Calculated properties

According to DFT-r2SCAN, Cu16O7N (I-43m) has a bulk modulus of 129 GPa.